Calculated properties

LiMnAlF$_{6}$ [P321]
functional: r2SCAN+U
ρ: 3.46 g/cc
E$_{hull}$ (compound itself excluded from the hull): -17 meV atom⁻¹
expt.: LiMnAlF6 (trigonal): density 3.45 g/cm³ (X-ray density)

BaRu$_{2}$B$_{2}$ [I4/mmm]
functional: PBEsol
logarithmic average phonon frequency ω$_{log}$: 16.3 meV
clean-limit London penetration depth: 110 nm
superconducting coherence length in the clean limit: 53 nm
superconducting gap variation over the Fermi surface: 58 %
λ⟨ω²⟩: 504 meV²

LiSr$_{4}$CeCd$_{4}$P$_{7}$ [R3m]
functional: r²SCAN
ρ: 4.67 g/cc
E$_{hull}$ (compound itself excluded from the hull): 33 meV atom⁻¹
crystal binding energy relative to isolated atoms: 3.38 eV atom⁻¹

Mn$_{2}$TiO$_{6}$ [P1]
functional: r2SCAN+U
remark: the magnetic order is undecided
net magnetic moment μ: 0.44 μB/atom